First-principles data

Bi (0001) (R-3m) on a Bi2Se3 (0001) (R-3m) substrate by r2SCAN+rVV10 with HSE06 band edges (remark: this method failed a lab check: a barrier's change between two metals on one substrate) -> Schottky barrier height for holes 1.07 eV
OsY/a-Al2O3 interface by r2SCAN with HSE06 band edges (remark: a learned potential made the glass; doubtful) -> Schottky barrier height for holes 5.023 eV